DFT results

DFT-LDA run on ordered Ge0.5Si0.5O2 [Pmn21], +3% [001]/[100] shear strain finished: electron effective mass = 0.39 m_e
PBEsol+D3 run on PbZnI4 [P3m1], on the lattice of PbCdI4 finished: electron effective mass = 0.48 m_e
DFT-LDA run on ZnHgCd4S6 [Cm], pressure: 2 GPa finished: electron effective mass = 0.08 m_e
PW91 run on Sc2InAl2N5 [Immm] finished: electron effective mass = 0.64 m_e